DFT results

Calculations on Zr4Se3S (C2) with HSE03 (remark: doubtful: it includes the strain energy of another functional's geometry) yield a ΔH_mix relative to ZrS (I41md) and ZrSe (I41md) of 16.01 meV atom⁻¹.